r2SCAN+rVV10 gives Ca3GeSe2S2 (P2_1) a ρ of 3.54 g/cm^3 and an E_coh of 4.63 eV/atom.
r2SCAN+U gives La3NiAlO7 (P6_3) a ρ of 6.16 g/cm^3 and a decomposition energy ΔE_d (compound minus competing phases) of 33 meV per atom.